DFT results

| compound | theory | electron barrier from the bottom layer into the top layer [eV] |
|---|---|---|
| Bi2Te3/MgAl2Se4 bilayer | r²SCAN+rVV10 with HSE06 band edges | -1.69 |
| CdI2/GeSe bilayer | r²SCAN+rVV10 with HSE06 band edges | -0.392 |
| ZrNI/MgAl2Se4 bilayer | r²SCAN+rVV10 with HSE06 band edges | -0.923 |
| LaOBr/ZrSe2 bilayer | r²SCAN+rVV10 with HSE06 band edges | 2.57 |
| GaTe/PtSe2 bilayer | r²SCAN+rVV10 with HSE06 band edges | 0.510 |
| MoSi2N4 on WSi2N4 | r²SCAN+rVV10 with HSE06 band edges | -0.628 |
| MgCl2/ZrSe3 bilayer | r²SCAN+rVV10 with HSE06 band edges | 2.79 |
| LaOI/phosphorene bilayer | r²SCAN+rVV10 with HSE06 band edges | 1.33 |